At the r2SCAN+rVV10//rev-vdW-DF2 level, the reaction SiH3N(CH3)2* → N(CH3)2* + SiH3* on Ni-terminated δ-Ni2Si(100) (axes b < a < c) precovered with 3.8 N(CH3)2 per nm² (in-plane cell area 1.05 nm²) (remark: the same calculation in rev-vdW-DF2 missed its lab check on clean surfaces' barriers; the barrier may be too high, as the path starts above the reactants' lowest state; may include the slab's own magnetism; the layer rearranges into a higher form than its reference, and a lower one may exist) shows an energy of the transition state relative to the gas-phase reactant of 0.00 eV and an energy of the transition state less that on the clean surface, both relative to the gas of 1.62 eV.

At the r2SCAN+rVV10//rev-vdW-DF2 level, the decomposition of TiI4* to TiI3* + I* over aluminum-terminated Al3Ti(110) with preadsorbed titanium (17.9 atoms/nm²) (in-plane cell area 1.4 nm²) (remark: the same calculation in rev-vdW-DF2 missed its lab check on clean surfaces' barriers; may include the slab's own magnetism; the program warned about an electronic state; the top lies below the separated reactants or products) shows an energy of the transition state relative to the gas-phase reactant of -7.67 eV and an energy of the transition state less that on the clean surface, both relative to the gas of -5.04 eV.

According to RPBE//rev-vdW-DF2, the reaction Ir(Me-amd)(CO)2* → Ir(CO)2* + Me-amd* on Ir(111) precovered with 5.6 CO per nm² (1.61 nm² cell, Me-amd: N,N'-dimethylacetamidinate) (remark: a lower path may have been missed; DFT didn't follow the whole path) has an energy of the transition state relative to the gas-phase reactant of 1.79 eV.

At the optB88-vdW//rev-vdW-DF2 level, the elementary step Rh(CH2CHCH2)(CO)2* → H* + Rh(CH2CCH2)(CO)2* on an Si-terminated MnP-type RhSi(011) slab (lattice setting b < a < c) carrying 12.6 preadsorbed Si per nm² (in-plane cell area 1.58 nm²) (remark: the same calculation in rev-vdW-DF2 missed its lab check on clean surfaces' barriers; the barrier may be too high, as the path starts above the reactants' lowest state; the search may have missed a lower arrangement of the layer) shows an energy of the transition state relative to the gas-phase reactant of 0.02 eV and an energy of the transition state less that on the clean surface, both relative to the gas of 0.94 eV.

At the r2SCAN+rVV10//rev-vdW-DF2 level, the elementary step (CH3)3CNH2(ad) → CH3C(CH2)(CH3)NH2(ad) + H(ad) on acac-modified Rh(111) (ligand density 1.9 nm⁻²) (1.57 nm² cell, acac: acetylacetonate) (remark: the same calculation in rev-vdW-DF2 missed its lab check on clean surfaces' barriers; any barrier to entering the layer is left out; the slab's lower magnetic state isn't used) shows an energy of the transition state relative to the gas-phase reactant of -0.97 eV.

According to rev-vdW-DF2, the reaction (CH3)2NNH2* → CH3N(CH2)NH2* + H* on Ru(0001) precovered with 2.9 CH2CHCH2 per nm² (1.02 nm² cell) (remark: this method missed its lab check on clean surfaces' barriers; any barrier to entering the layer is left out) has an energy of the transition state relative to the gas-phase reactant of -0.51 eV.

At the r2SCAN+rVV10//rev-vdW-DF2 level, CH3CH(CH3)OH* → CH3CH(CH3)O* + H* on Mo(110) precovered with 1.8 CH2CHCHCH2/nm² (in-plane cell area 1.12 nm²) (remark: the same calculation in rev-vdW-DF2 missed its lab check on clean surfaces' barriers; the layer has a lower arrangement that the search missed; any barrier to entering the layer is left out) shows an energy of the transition state relative to the gas-phase reactant of -0.63 eV.

At the RPBE//rev-vdW-DF2 level, the SiH3N(CH3)2* → SiH2N(CH3)2* + H* step on Ni/Si-terminated NiSi(111) carrying 0.6 preadsorbed 1,4-diisopropyl-1,4-diazabutadiene (iPr-dad) ligands per nm² (1.54 nm² cell, iPr-dad: 1,4-diisopropyl-1,4-diazabutadiene) shows an energy of the transition state relative to the gas-phase reactant of 0.14 eV.

At the RPBE//rev-vdW-DF2 level, the reaction Ti(CH3)2Cp2* → Ti(CH3)2(Cp)* + (Cp)* on Si-terminated C54-TiSi2(111) precovered with 2.8 (Cp) per nm² (1.82 nm² cell) shows an energy of the transition state relative to the gas-phase reactant of 3.63 eV and an energy of the transition state less that on the clean surface, both relative to the gas of 1.72 eV.

At the RPBE//rev-vdW-DF2 level, the reaction Al(CH3)2Cl* → Al(CH3)Cl* + CH3* on Al-terminated RuAl(100) precovered with 3.1 (Cp) per nm² (in-plane cell area 1.61 nm²) (remark: the saddle has no imaginary mode on a rigid slab; any barrier to entering the layer is left out) shows an energy of the transition state relative to the gas-phase reactant of 1.54 eV.

According to r2SCAN+rVV10//rev-vdW-DF2, the reaction Al(CH3)3* → Al(CH3)2* + CH3* on Al-terminated γ-TiAl(110) precovered with 8.8 Cl per nm² (in-plane cell area 1.37 nm²) (remark: the same calculation in rev-vdW-DF2 missed its lab check on clean surfaces' barriers; the layer has a lower arrangement that the search missed; the surface itself rearranges; counts from the reactant's rearranged layer; the search may have missed a lower arrangement of the layer; may include a further rebuilding of the surface; the layer is metastable; any barrier to entering the layer is left out; the slab's lower magnetic state isn't used) has an energy of the transition state relative to the gas-phase reactant of -0.33 eV.

At the rev-vdW-DF2 level, the reaction CoCp(CO)2* → Co(CO)2* + (Cp)* on Si-terminated CoSi2(111) precovered with 6.1 Co per nm² (in-plane cell area 1.49 nm²) (remark: this method missed its lab check on clean surfaces' barriers; DFT didn't follow the whole path) shows an energy of the transition state relative to the gas-phase reactant of -2.17 eV.

At the RPBE//rev-vdW-DF2 level, the reaction Si2Cl6* → 2 SiCl3* on Co/Si-terminated CoSi(100) precovered with 2.6 CH2CHCH2 per nm² (1.17 nm² cell) shows an energy of the transition state relative to the gas-phase reactant of 2.57 eV and an energy of the transition state less that on the clean surface, both relative to the gas of 1.96 eV.

At the optB88-vdW//rev-vdW-DF2 level, the decomposition of MoF5* to MoF4* + F* over silicon-terminated Mo3Si(110) with preadsorbed hydrogen (14.8 atoms/nm²) (in-plane cell area 1.35 nm²) (remark: the same calculation in rev-vdW-DF2 missed its lab check on clean surfaces' barriers; the layer rearranges into a higher form than its reference, and a lower one may exist; further bonds break past the saddle) shows an energy of the transition state relative to the gas-phase reactant of -2.14 eV and an energy of the transition state less that on the clean surface, both relative to the gas of 0.56 eV.

At the r2SCAN+rVV10//rev-vdW-DF2 level, the reaction MoH2Cp2* → MoH2(cyclo[CCHCHCHCH])(Cp)* + H* on Si-terminated tetragonal MoSi2(112) precovered with 7.3 H per nm² (in-plane cell area 1.65 nm²) (remark: the same calculation in rev-vdW-DF2 missed its lab check on clean surfaces' barriers) shows an energy of the transition state relative to the gas-phase reactant of -0.39 eV.

According to RPBE//rev-vdW-DF2, Cl loss from adsorbed Al(CH3)2Cl to give Al(CH3)2* and Cl* on the Al/Sc termination of Al3Sc(111) after preadsorption of 7.7 Br atoms nm⁻² (in-plane cell area 1.16 nm²) (remark: the saddle has no imaginary mode on a rigid slab; any barrier to entering the layer is left out; the saddle is mainly another motion than the bond's breaking) has an energy of the transition state relative to the gas-phase reactant of 1.81 eV.